Computed values

r2SCAN with HSE06 band edges predicts that a B-on-O substitution in bixbyite Y2O3 (remark: a charge may not be stable; the carriers may be the host's own; the host's gap may be too narrow) has a trap level Et − Ev (2-/3-) of 5.38 eV and a trap depth Ec − Et (2-/3-) of 0.28 eV.
DFT-r2SCAN gives B on Mg's site in MgAl2O4 spinel (Fd-3m) a number of unpaired electrons in the +1 charge state of 0.0 and a number of unpaired electrons in the 0 charge state of 1.
CCSD(T)//ωB97X-D3(BJ) predicts that gaseous CClI2 (name: chlorodiiodomethyl radical) has an IE_ad of 7.61 eV.
harmonic transition-state theory on optB88-vdW//rev-vdW-DF2 predicts that the step in which adsorbed N2H4 and adsorbed Cl react to give adsorbed NH2NH and adsorbed HCl on Cu(111) (remark: the same calculation in rev-vdW-DF2 missed its lab check on barriers; a lower minimum lies just before the saddle) has a log10 of the forward rate constant in site⁻¹ s⁻¹ at 200 °C and unit coverages of 0.9, a log10 of the forward rate constant in site⁻¹ s⁻¹ at 300 °C and unit coverages of 2.8 and a log10 of the forward rate constant in site⁻¹ s⁻¹ at 400 °C and unit coverages of 4.1.
r2SCAN+rVV10 predicts that a free-standing (101) film of 8 cation layers cut from polar orthorhombic (Pca21) HfO2 (polar axis c, with 2 × (F⁻ added on the positive face and O replaced by F on the negative face) per 36 Å² cell) (remark: not checked against measurements; includes the effect of the field from its faces' net charge; it may have no barrier to the lower form; only metastable) has an excess normal force per unit width per face along the 5.01 Å cell edge (positive in tension) of 0.08 N/m, an excess in-plane normal force per unit width per face perpendicular to the 5.01 Å cell edge (positive in tension) of 3.34 N/m and an unsigned excess shear stress τ per film face along the cell's 5.01 Å side of 2.00 N/m.
PBEsol + Landauer transport predicts that Si substituting for Sc at the Σ3 (112)[1-10] symmetric tilt grain boundary in L12 Al3Sc (segregant areal density 0.61 nm^-2) (remark: the same calculation in r2SCAN missed its lab check on pure metals' clean boundaries; may not be converged) has an excess specific resistance relative to the clean boundary of 0.040 fΩ m², a resistance-area product of 1.77 fΩ m², an average electron reflection coefficient of 50.0 % and an areal Landauer conductance of 0.2821 ×10¹⁵ S/m².
harmonic transition-state theory on optB88-vdW//rev-vdW-DF2 gives the reaction O2* → 2 O* on Ru(0001) precovered with 2.9 tmm per nm² (1.02 nm² cell, tmm: trimethylenemethane) (remark: the same calculation in rev-vdW-DF2 missed its lab check on clean surfaces' barriers; any barrier to entering the layer is left out; no saddle, as the path falls straight to the products) a common logarithm of the reaction probability per surface collision from the gas phase at 300 °C, layer blocking not included of 0.0.
B2GP-PLYP-D3(BJ)//ωB97X-D3(BJ) predicts that the gas-phase dissociative ionization e⁻ + MoCpMe → MoMe + Cp⁺ + 2 e⁻ (remark: not checked against measurements) has a thermodynamic threshold (T = 0 K) of 11.73 eV.
DFT-r2SCAN predicts that a Ru-on-Ga substitution in GaAs (net magnetization 1 μB (q = 0), 2 μB (q = -1)) (remark: the spin is unsure; this method missed its lab check) has a trap level Et − Ev (0/-) of 0.94 eV and a trap depth Ec − Et (0/-) of 0.01 eV.
transition-state theory on rev-vdW-DF2//r2SCAN+rVV10 predicts that the reaction [C4H9O3P]H* + Ru(EtCp)2 → [C4H9O3P]Ru(EtCp)* + EtCpH (Ru(EtCp)2 = bis(ethylcyclopentadienyl)ruthenium) at a full inhibitor layer of butylphosphonic acid (bound by BuPO3H2 + OH* → PC4H10O3* + H2O; 5.6 per nm²) on model native oxide of Cu: Cu2O(100), bridging OH coverage 5.6 per nm² (A = 1.43 nm², P = 10 Pa) (remark: not checked against measurements; a surface atom is drawn up, over an unknown barrier; crowded by its periodic images; from a constrained structure, not a true saddle; the final products' energy is unknown; with estimated vibrations) has a log10(net TOF / s⁻¹) at 150 °C, without competing reactions of -94.6, a log10(net TOF / s⁻¹) at 250 °C, without competing reactions of -76.6 and a log10(net TOF / s⁻¹) at 350 °C, without competing reactions of -64.3.
scalar-relativistic r2SCAN gives the Ge–Hg pair (neutral atoms, isolated) (putative electronic ground state) a HOMO energy at 1.4 Å of -5.42 eV, a HOMO energy at 1.5 Å of -5.29 eV, a HOMO energy at 1.6 Å of -5.18 eV, a HOMO energy at 1.8 Å of -5.01 eV, a HOMO energy at 2 Å of -4.86 eV and a HOMO energy at 2.2 Å of -4.73 eV.
optB88-vdW//rev-vdW-DF2 predicts that the reaction CHNH2* → CNH2* + H* on Hf/N-terminated HfN(100) (remark: not checked against measurements; the program warned about an electronic state) has a surface reaction energy ΔE, each adsorbate in its own cell of 0.42 eV.
LAK with a full core hole on r2SCAN geometries predicts that an O atom (of a hydroxyl; neighbours In at 2.27 Å (which has 6 O), In at 2.33 Å (6 O); H at 0.978 Å; 0.98 Å from the defect) at interstitial H (charge +1; as a hydroxyl; nearest metals In at 2.6 Å, In at 2.8 Å, In at 2.9 Å, In at 3.2 Å and In at 3.3 Å) in non-crystalline In2O3 (remark: such values missed their lab check; a learned potential made the glass) has a chemical shift of the O K absorption edge onset vs. the same atom with the defect absent of 2.31 eV and a shift in the center of gravity of the O K-edge absorption relative to the same atom without the defect of 0.59 eV.
PBE0-D3(BJ)//ωB97X-D3(BJ) gives the gas-phase dissociative ionization e⁻ + WO2(OMe) → WO(OMe) + O⁺ + 2 e⁻ (remark: not checked against measurements) a thermodynamic threshold (T = 0 K) of 20.89 eV.
HSE06 on r2SCAN geometries gives a Zn atom (bonded to 4 O; 3.03 Å from the defect) at an O vacancy holding one H (charge +1; as H on metal; the missing O was bonded to 1 In, 1 Ga and 1 Zn; nearest metals Ga at 1.9 Å, Zn at 2.3 Å, In at 2.6 Å, Zn at 3.0 Å and In at 3.5 Å) in amorphous oxide with a metal composition of In:Ga:Zn = 4:2:3 (remark: such values missed their lab check; a learned potential made the glass) an electric quadrupole interaction constant C_Q(⁶⁷Zn) of 51.6 MHz.
r2SCAN+rVV10 predicts that O-precovered Mo(110) (θ_O = 0.5 ML, 2×1, threefold hollows) after Cl adsorption to a coverage of 7.2 nm⁻² (1.12 nm² surface cell) (remark: a rebuilt layer, which a real surface needn't reach; this method missed its lab check on level shifts) has an electronic work function of 5.21 eV and a shift in work function (ΔΦ) caused by the surface modification of 0.04 eV.
optB88-vdW//rev-vdW-DF2 predicts that the reaction C2H4* → 2 CH2* on Ni(111) (remark: not checked against measurements) has a surface reaction energy ΔE, each adsorbate in its own cell of 0.50 eV.
r2SCAN+rVV10//rev-vdW-DF2 gives adsorbed PH3 on Si-terminated NiSi2(111) (remark: the same calculation in rev-vdW-DF2 missed its lab check on binding energies) a ΔG_ads (harmonic approximation, 200 °C, 10 Pa) of 0.59 eV, a ΔG_ads (harmonic approximation, 300 °C, 10 Pa) of 0.81 eV and a ΔG_ads (harmonic approximation, 400 °C, 10 Pa) of 1.02 eV.
LAK + Boltzmann transport with a constant mean free path gives YAgSb2 (P4/nmm) (at the r2SCAN equilibrium geometry) (remark: not checked against measurements) a transverse ordinary magnetoresistance Δρ/ρ0 (three-axis mean, B × mean free path = 100 T·nm) of 3.8 %, a transverse ordinary magnetoresistance Δρ/ρ0 (three-axis mean, B × mean free path = 1000 T·nm) of 100 %, an orbital Δρ∥/ρ0 averaged over three axes at Bℓ = 100 T·nm of 2.5 % and an orbital Δρ∥/ρ0 averaged over three axes at Bℓ = 1000 T·nm of 33 %.
ωB97X-D3(BJ) predicts that gaseous ZrOCl2⁺ (doublet, cation of: dichlorooxozirconium) has a d(Zr–O) of 1.916 Å, a distance from central Zr to ligand Cl of 2.254 Å, a Cl–Zr–Cl angle of 115 ° and a bond angle ∠(Cl–Zr–O) of 108 °.
scalar-relativistic r2SCAN gives the Te–Re pair (neutral atoms, isolated) (lab energies for Re on stationary Te, classical scattering off the repulsive wall of the lowest electronic state found) (remark: not checked against measurements) a Sn at 246 eV of 682 eV Å², a Sn at 738 eV of 1330 eV Å², a Sn at 2459 eV of 2540 eV Å² and a Sn at 7378 eV of 4280 eV Å².
transition-state theory with Eckart tunneling on ωB97M-V//ωB97X-D3(BJ) predicts that the protonolysis reaction SiH2Cl2(g) + CH3OH(g) → SiHCl2OCH3(g) + H2(g) (remark: this method missed its lab check on rates) has a log10(k∞/k_coll) at 100 °C of -19.9, a log10(k∞/k_coll) at 200 °C of -16.9, a log10(k∞/k_coll) at 300 °C of -14.9 and a log10(k∞/k_coll) at 400 °C of -13.4.
DFT-r2SCAN predicts that a free-standing (110) slab, 0.67 nm thick, of Rh (Fm-3m) (5-atomic-layer slab, ordered O adsorption on the top side at a coverage of 9.8 × 10¹⁴ atoms/cm²) (remark: not checked against measurements; magnetic here, unlike the bulk, perhaps spuriously) has a surface binding energy per adsorbed O atom with respect to ½ O2 (negative if favourable, not ZPE-corrected) of -1.61 eV.
r2SCAN on r2SCAN+rVV10 geometries predicts that reacted SiH3Cl (split into SiH3 (on Si) and Cl (on Si)) on bare (100)-oriented silicon surface with asymmetric dimers in a primitive (2×2) pattern (surface coverage 0.85 nm⁻²) (remark: other products may be lower) has a ΔE_vac (adsorbate-covered minus adsorbate-free surface) of 0.01 eV.